First-principles data

the gas-phase reaction Nb(NEt2)5 + NH3 → Nb(NH2)(NEt2)4 + HNEt2 was studied in transition-state theory on ωB97M-V//PBE0-D3(BJ) (remark: not checked against measurements; the barrier from the reactants' complex may be much higher), where its log10(k′/s⁻¹), with k′ the pseudo-first-order rate constant at 100 Pa co-reactant and 200 °C equals -3.4, its log10(k′/s⁻¹), with k′ the pseudo-first-order rate constant at 100 Pa co-reactant and 300 °C equals -2.4 and its log10(k′/s⁻¹), with k′ the pseudo-first-order rate constant at 100 Pa co-reactant and 400 °C equals -1.7.
Within transition-state theory on ωB97M(2)//PBE0-D3(BJ), the gas-phase reaction Sn(dmamp)2 + H2O → Sn(OH)(dmamp) + Hdmamp (dmamp: 1-dimethylamino-2-methyl-2-propoxo) (remark: not checked against measurements; the barrier from the reactants' complex may be much higher) is found to have a log10(k′/s⁻¹), with k′ the pseudo-first-order rate constant at 100 Pa co-reactant and 200 °C of -2.8, a log10(k′/s⁻¹), with k′ the pseudo-first-order rate constant at 100 Pa co-reactant and 300 °C of -1.9 and a log10(k′/s⁻¹), with k′ the pseudo-first-order rate constant at 100 Pa co-reactant and 400 °C of -1.3.
Within transition-state theory on ωB97M-V//PBE0-D3(BJ), the gas-phase reaction Zr(OtBu)4 + NH3 → Zr(NH2)(OtBu)3 + tBuOH (remark: not checked against measurements; the saddle lies below the separated products; the barrier from the reactants' complex may be much higher) is found to have a log10(k′/s⁻¹), with k′ the pseudo-first-order rate constant at 100 Pa co-reactant and 200 °C of -4.4, a log10(k′/s⁻¹), with k′ the pseudo-first-order rate constant at 100 Pa co-reactant and 300 °C of -3.6 and a log10(k′/s⁻¹), with k′ the pseudo-first-order rate constant at 100 Pa co-reactant and 400 °C of -3.1.
the gas-phase reaction Ba(dmap)2 + H2O → Ba(OH)(dmap) + Hdmap (dmap: 1-dimethylamino-2-propoxo) was studied in transition-state theory on r²SCAN-D4//PBE0-D3(BJ) (remark: not checked against measurements; the saddle lies below the separated products; the reactants first form a complex; the barrier from the reactants' complex may be much higher), where its log10(k′/s⁻¹), with k′ the pseudo-first-order rate constant at 100 Pa co-reactant and 200 °C equals 5.7 and its log10(k′/s⁻¹), with k′ the pseudo-first-order rate constant at 100 Pa co-reactant and 300 °C equals 6.5.
Within transition-state theory on CCSD(T)//PBE0-D3(BJ), the gas-phase reaction SiEt4 + H2S → SiEt3(SH) + C2H6 (remark: not checked against measurements; the barrier from the reactants' complex may be much higher) is found to have a log10(k′/s⁻¹), with k′ the pseudo-first-order rate constant at 100 Pa co-reactant and 200 °C of -21.2, a log10(k′/s⁻¹), with k′ the pseudo-first-order rate constant at 100 Pa co-reactant and 300 °C of -17.0 and a log10(k′/s⁻¹), with k′ the pseudo-first-order rate constant at 100 Pa co-reactant and 400 °C of -14.0.
Within transition-state theory on r²SCAN-D4//PBE0-D3(BJ), the gas-phase reaction Ti(OtBu)4 + H2S → Ti(OtBu)3(SH) + tBuOH (remark: not checked against measurements; the saddle lies below the separated products; the barrier from the reactants' complex may be much higher) is found to have a log10(k′/s⁻¹), with k′ the pseudo-first-order rate constant at 100 Pa co-reactant and 200 °C of -1.3, a log10(k′/s⁻¹), with k′ the pseudo-first-order rate constant at 100 Pa co-reactant and 300 °C of -0.8 and a log10(k′/s⁻¹), with k′ the pseudo-first-order rate constant at 100 Pa co-reactant and 400 °C of -0.4.
Within transition-state theory on PBE0-D3(BJ), the gas-phase reaction VI4 + H2O → VI3(OH) + HI (remark: not checked against measurements; the barrier from the reactants' complex may be much higher) is found to have a log10(k′/s⁻¹), with k′ the pseudo-first-order rate constant at 100 Pa co-reactant and 200 °C of -1.2, a log10(k′/s⁻¹), with k′ the pseudo-first-order rate constant at 100 Pa co-reactant and 300 °C of -0.4 and a log10(k′/s⁻¹), with k′ the pseudo-first-order rate constant at 100 Pa co-reactant and 400 °C of 0.2.
the gas-phase reaction As(OEt)3 + NH3 → As(NH2)(OEt)2 + EtOH was studied in transition-state theory on ωB97M-V//PBE0-D3(BJ) (remark: not checked against measurements; the barrier from the reactants' complex may be much higher), where its log10(k′/s⁻¹), with k′ the pseudo-first-order rate constant at 100 Pa co-reactant and 200 °C equals -8.7, its log10(k′/s⁻¹), with k′ the pseudo-first-order rate constant at 100 Pa co-reactant and 300 °C equals -6.8 and its log10(k′/s⁻¹), with k′ the pseudo-first-order rate constant at 100 Pa co-reactant and 400 °C equals -5.5.
Within transition-state theory on PBE0-D3(BJ), the gas-phase reaction SnF4 + NH3 → SnF3(NH2) + HF (remark: not checked against measurements; the saddle lies below the separated products; the reactants first form a complex; the barrier from the reactants' complex may be much higher) is found to have a log10(k′/s⁻¹), with k′ the pseudo-first-order rate constant at 100 Pa co-reactant and 200 °C of 4.1, a log10(k′/s⁻¹), with k′ the pseudo-first-order rate constant at 100 Pa co-reactant and 300 °C of 3.9 and a log10(k′/s⁻¹), with k′ the pseudo-first-order rate constant at 100 Pa co-reactant and 400 °C of 3.7.
the gas-phase reaction HfI4 + NH3 → HfI3(NH2) + HI was studied in transition-state theory on PBE0-D3(BJ) (remark: not checked against measurements; the saddle lies below the separated products; the barrier from the reactants' complex may be much higher), where its log10(k′/s⁻¹), with k′ the pseudo-first-order rate constant at 100 Pa co-reactant and 200 °C equals -3.2, its log10(k′/s⁻¹), with k′ the pseudo-first-order rate constant at 100 Pa co-reactant and 300 °C equals -2.0 and its log10(k′/s⁻¹), with k′ the pseudo-first-order rate constant at 100 Pa co-reactant and 400 °C equals -1.2.
Within transition-state theory on CCSD(T)//PBE0-D3(BJ), the gas-phase reaction Se(OEt)2 + NH3 → Se(NH2)(OEt) + EtOH (remark: not checked against measurements; the barrier from the reactants' complex may be much higher) is found to have a log10(k′/s⁻¹), with k′ the pseudo-first-order rate constant at 100 Pa co-reactant and 200 °C of -13.6, a log10(k′/s⁻¹), with k′ the pseudo-first-order rate constant at 100 Pa co-reactant and 300 °C of -10.8 and a log10(k′/s⁻¹), with k′ the pseudo-first-order rate constant at 100 Pa co-reactant and 400 °C of -8.9.
Within transition-state theory on ωB97M-V//PBE0-D3(BJ), the gas-phase reaction GaMe2(OiPr) + NH3 → GaMe2(NH2) + iPrOH (remark: not checked against measurements; the saddle lies below the separated products; the reactants first form a complex; the barrier from the reactants' complex may be much higher) is found to have a log10(k′/s⁻¹), with k′ the pseudo-first-order rate constant at 100 Pa co-reactant and 200 °C of 3.3, a log10(k′/s⁻¹), with k′ the pseudo-first-order rate constant at 100 Pa co-reactant and 300 °C of 3.1 and a log10(k′/s⁻¹), with k′ the pseudo-first-order rate constant at 100 Pa co-reactant and 400 °C of 3.0.
the gas-phase reaction Ga(iPr)3 + NH3 → Ga(iPr)2(NH2) + C3H8 was studied in transition-state theory on ωB97M-V//PBE0-D3(BJ) (remark: not checked against measurements; the barrier from the reactants' complex may be much higher), where its log10(k′/s⁻¹), with k′ the pseudo-first-order rate constant at 100 Pa co-reactant and 200 °C equals -4.8, its log10(k′/s⁻¹), with k′ the pseudo-first-order rate constant at 100 Pa co-reactant and 300 °C equals -3.5 and its log10(k′/s⁻¹), with k′ the pseudo-first-order rate constant at 100 Pa co-reactant and 400 °C equals -2.6.
the gas-phase reaction Ta(NMe2)5 + HF → TaF(NMe2)4 + HNMe2 was studied in transition-state theory on r²SCAN-D4//PBE0-D3(BJ) (remark: not checked against measurements; the reactants first form a complex; the barrier from the reactants' complex may be much higher), where its log10(k′/s⁻¹), with k′ the pseudo-first-order rate constant at 100 Pa co-reactant and 400 °C equals 6.4.
Within transition-state theory on CCSD(T)//PBE0-D3(BJ), the gas-phase reaction SiMe(NMe2)3 + H2O → Si(NMe2)3(OH) + CH4 (remark: not checked against measurements; the barrier from the reactants' complex may be much higher) is found to have a log10(k′/s⁻¹), with k′ the pseudo-first-order rate constant at 100 Pa co-reactant and 200 °C of -21.5, a log10(k′/s⁻¹), with k′ the pseudo-first-order rate constant at 100 Pa co-reactant and 300 °C of -17.5 and a log10(k′/s⁻¹), with k′ the pseudo-first-order rate constant at 100 Pa co-reactant and 400 °C of -14.6.
the gas-phase reaction SiI4 + HF → SiFI3 + HI was studied in transition-state theory on r²SCAN-D4//PBE0-D3(BJ) (remark: not checked against measurements; the barrier from the reactants' complex may be much higher), where its log10(k′/s⁻¹), with k′ the pseudo-first-order rate constant at 100 Pa co-reactant and 200 °C equals -8.4, its log10(k′/s⁻¹), with k′ the pseudo-first-order rate constant at 100 Pa co-reactant and 300 °C equals -6.2 and its log10(k′/s⁻¹), with k′ the pseudo-first-order rate constant at 100 Pa co-reactant and 400 °C equals -4.7.